DFT results

Q: What does r2SCAN ΔSCF on r2SCAN+rVV10 geometries give for a C atom (in CH3In; bonded to 3 H and In) of the adsorbed product of the step O-H* + O-InMe2* → (O)2InMe* + CH4 (earlier: InMe3 binds at O-H and loses Me as CH4) on amorphous SiO₂ surface at a coverage of 4.1 OH per nm² (coverage 0.69 per nm²) (remark: its lab check passed, but had no case like this; one small patch, and a learned potential made the glass; the surface is metastable, as it has a lower form; the product may have lower forms)?
A: The binding energy Eb of the carbon 1s level with respect to the vacuum level of the surface without adsorbates (calibrated to one measured line) is 290.49 eV.

Q: What does r2SCAN give for a Zn atom (bonded to 4 O; 3.33 Å from the defect) at an O vacancy holding one H (charge -1; as H on metal; the missing O was bonded to 2 In, 1 Ga and 1 Zn; nearest metals In at 1.6 Å, In at 2.0 Å, Zn at 2.2 Å, Ga at 3.3 Å and Ga at 3.4 Å) in amorphous InGaZnO4 (remark: such values missed their lab check; a learned potential made the glass; metals trap two of the electrons, and in HSE06 such forms are almost never as stable as charge +1)?
A: The C_Q(⁶⁷Zn) is 18.8 MHz and the EFG asymmetry parameter η is 0.20.

Task: estimate the r2SCAN+rVV10 result for a slab model of the monoclinic Hf₀.₅Zr₀.₅O₂ (001) surface (P21/c, free-standing, 6 cation layers) (Hf and Zr in alternate planes, with 2 NH3 taken up on each face per 27 Å² cell) (remark: not checked against measurements).
Answer: E_surf (mean of both faces, relative to the crystal and free NH3 at 0 K) 0.43 J/m2, formation energy relative to monoclinic P21/c bulk and gas-phase NH₃ at 0 K 120.5 meV per cation, E(parent bulk) − E(monoclinic P21/c bulk) 0.4 meV per cation and average adsorption energy E_ads per NH₃ molecule, referenced to the clean slab (negative if favourable) -1.237 eV

Task: estimate the LAK on r2SCAN geometries result for an O atom (bonded to 2 In and 1 Ga; 3.97 Å from the defect) at interstitial H (charge +1; as a hydroxyl; nearest metals In at 2.5 Å, Ga at 2.7 Å, In at 2.7 Å, In at 2.8 Å and In at 3.1 Å) in amorphous InGaZnO_x (In/Ga/Zn molar ratio 2/1/1) (remark: such values missed their lab check; a learned potential made the glass).
Answer: ¹⁷O QCC (C_Q) 4.71 MHz